First-principles data

clean Si(001)-(2×1) under +1.5% biaxial strain, neutral Al atom on Si's site, in-plane supercell area 2.44 nm²
functional: r2SCAN+rVV10
remark: this method missed its lab check; a bare dimer is flat rather than buckled in some state; may include the trapping of the dopant's carrier; on this stretched face a flat dimer may be lower
segregation energy from the ninth to the top atomic layer, negative if favourable: -1.33 eV
segregation energy from the ninth to the second atomic layer, negative if favourable: -0.77 eV
E_seg(9→3), inter-row site, negative = favourable: -0.54 eV
E_seg(9→3), site below a dimer row, negative = favourable: -0.87 eV
energy change on moving the atom from the ninth to the fourth layer, between dimer rows: -0.38 eV
E(layer 6) − E(layer 9): -0.14 eV

diamond(001)-2×1, clean, neutral Al atom on C's site, in-plane supercell area 1.01 nm²
functional: HSE06-D3(BJ)//r2SCAN+rVV10
remark: r2SCAN+rVV10 missed its lab check; its electronic state is in doubt
segregation energy from the ninth to the top atomic layer, negative if favourable: -6.36 eV
E_seg(9→3), inter-row site, negative = favourable: -2.63 eV
E(layer 6) − E(layer 9): -0.15 eV